First-principles data

4H-silicon carbide, Zn on the C site, 4H polytype, hexagonal (h) C site, charge -1, 1 unpaired electron, no free-carrier scattering, averaged over directions | PBEsol (partly with r2SCAN force constants) + T-matrix and Boltzmann transport (remark: the same calculation in r2SCAN missed its lab check on dopants that give free carriers; the defect's scattering is probably a little low; leaves out scattering by the defect's spin or reorientation; rough, as its electronic state depends on the k-points; sensitive to a small gap between the defect's levels) | lattice thermal conductivity at 300 K for a defect concentration of 1 × 10¹⁷ cm⁻³ 418 W/(m·K) | lattice thermal conductivity at 300 K for a defect concentration of 1 × 10¹⁸ cm⁻³ 374 W/(m·K) | 300 K lattice thermal conductivity at a defect density of 1E19 cm-3 252 W/(m·K) | lattice thermal conductivity at 300 K for a defect concentration of 1 × 10²⁰ cm⁻³ 108 W/(m·K)
aluminum nitride (AlN), Re on the Al site, neutral, 1e20 defects/cm³ | PBEsol (partly with r2SCAN force constants) + T-matrix and Boltzmann transport (remark: the same calculation in r2SCAN missed its lab check) | lattice thermal conductivity perpendicular to the c axis at 300 K 89.3 W/(m·K) | phonon thermal conductivity parallel to the c-axis at T = 300 K 93.9 W/(m·K)
ZnInGaO4 [R3m], Mg on Zn's site, ordered model, neutral, averaged over directions | r2SCAN + T-matrix and Boltzmann transport (remark: this method missed its lab check; the real, disordered material conducts heat much less well) | lattice thermal conductivity at 300 K for a defect concentration of 1 × 10¹⁷ cm⁻³ 24.8 W/(m·K) | lattice thermal conductivity at 300 K for a defect concentration of 1 × 10¹⁸ cm⁻³ 24.7 W/(m·K) | 300 K lattice thermal conductivity at a defect density of 1E19 cm-3 24.6 W/(m·K) | lattice thermal conductivity at 300 K for a defect concentration of 1 × 10²⁰ cm⁻³ 23.4 W/(m·K) | lattice thermal conductivity at 300 K for a defect concentration of 1 × 10²¹ cm⁻³ 18.3 W/(m·K)
gallium arsenide (GaAs), Cl on the As site, neutral, Cl relaxed off the site | HSE06 (partly with r2SCAN force constants) + T-matrix and Boltzmann transport (remark: the same calculation in r2SCAN missed its lab check; rough, as an atom is too loosely held to be harmonic) | lattice thermal conductivity at 300 K for a defect concentration of 1 × 10¹⁷ cm⁻³ 45.8 W/(m·K) | lattice thermal conductivity at 300 K for a defect concentration of 1 × 10¹⁸ cm⁻³ 43.2 W/(m·K) | 300 K lattice thermal conductivity at a defect density of 1E19 cm-3 31.9 W/(m·K) | lattice thermal conductivity at 300 K for a defect concentration of 1 × 10²⁰ cm⁻³ 13.3 W/(m·K) | lattice thermal conductivity at 300 K for a defect concentration of 1 × 10²¹ cm⁻³ 3.88 W/(m·K)
diamond (carbon), Ti on a lattice site, neutral, 1e20 defects/cm³ | PBEsol (partly with r2SCAN force constants) + T-matrix and Boltzmann transport (remark: the same calculation in r2SCAN missed its lab check; from a small supercell, whose images affect the defect strongly) | lattice thermal conductivity at 300 K with defect scattering from the mass difference only 739 W/(m·K) | lattice thermal conductivity at 300 K with defect scattering from force-constant changes only 817 W/(m·K)
gallium nitride (GaN), Cu on the Ga site, charge -1, 1 unpaired electron, no free-carrier scattering, 1e20 defects/cm³, averaged over directions | PBEsol (partly with r2SCAN force constants) + T-matrix and Boltzmann transport (remark: the same calculation in r2SCAN missed its lab check on dopants that give free carriers; the defect's scattering is probably a little low; leaves out scattering by the defect's spin or reorientation; sensitive to a small gap between the defect's levels) | lattice thermal conductivity at 300 K with defect scattering from force-constant changes only 61.1 W/(m·K)
indium arsenide (InAs), Ga on the In site, neutral, 1e20 defects/cm³ | PBEsol (partly with r2SCAN force constants) + T-matrix and Boltzmann transport (remark: the same calculation in r2SCAN missed its lab check; the host's gap nearly or wholly closes in this functional) | LTC at 300 K with a 20 nm boundary MFP 2.88 W/(m·K) | LTC at 300 K with a 100 nm boundary MFP 5.91 W/(m·K) | LTC at 300 K with a 1000 nm boundary MFP 11.4 W/(m·K)
sapphire (alumina), N on the O site, charge +5, N relaxed off the site, like an interstitial beside a vacancy, no free-carrier scattering, 1e20 defects/cm³, averaged over directions | r2SCAN + T-matrix and Boltzmann transport (remark: this method missed its lab check on dopants that give free carriers; the defect's scattering is probably a little low) | LTC at 300 K with a 20 nm boundary MFP 9.07 W/(m·K) | LTC at 300 K with a 100 nm boundary MFP 13.7 W/(m·K) | LTC at 300 K with a 1000 nm boundary MFP 20.4 W/(m·K)
zinc-blende boron phosphide [F-43m], Mo on the B site, charge -1, no free-carrier scattering | PBEsol (partly with r2SCAN force constants) + T-matrix and Boltzmann transport (remark: the same calculation in r2SCAN missed its lab check on dopants that give free carriers; from a small supercell, whose images affect the defect strongly) | lattice thermal conductivity at 300 K for a defect concentration of 1 × 10¹⁷ cm⁻³ 488 W/(m·K) | lattice thermal conductivity at 300 K for a defect concentration of 1 × 10¹⁸ cm⁻³ 446 W/(m·K) | 300 K lattice thermal conductivity at a defect density of 1E19 cm-3 316 W/(m·K) | lattice thermal conductivity at 300 K for a defect concentration of 1 × 10²⁰ cm⁻³ 135 W/(m·K) | lattice thermal conductivity at 300 K for a defect concentration of 1 × 10²¹ cm⁻³ 41.3 W/(m·K)
monoclinic gallium oxide, P on the O site, threefold (two tetrahedral Ga neighbors) O site, charge -1, P relaxed off the site, no free-carrier scattering, 1e20 defects/cm³, averaged over directions | PBEsol (partly with r2SCAN force constants) + T-matrix and Boltzmann transport (remark: the same calculation in r2SCAN missed its lab check on dopants that give free carriers; the defect's scattering is probably a little low) | LTC at 300 K with a 20 nm boundary MFP 4.82 W/(m·K) | LTC at 300 K with a 100 nm boundary MFP 7.32 W/(m·K) | LTC at 300 K with a 1000 nm boundary MFP 10.8 W/(m·K)
aluminum arsenide (AlAs), Zn on the Al site, charge -1, no free-carrier scattering, 1e20 defects/cm³ | r2SCAN + T-matrix and Boltzmann transport (remark: this method missed its lab check on dopants that give free carriers) | lattice thermal conductivity at 300 K with defect scattering from the mass difference only 66.5 W/(m·K)
beta-Si3N4 [P63/m], Li on Si's site, charge -3, no free-carrier scattering, 1e20 defects/cm³, averaged over directions | r2SCAN + T-matrix and Boltzmann transport (remark: this method missed its lab check on dopants that give free carriers; the defect's scattering is probably a little low; this method makes the pure crystal's conductivity far too high) | lattice thermal conductivity at 300 K with defect scattering from force-constant changes only 90.6 W/(m·K)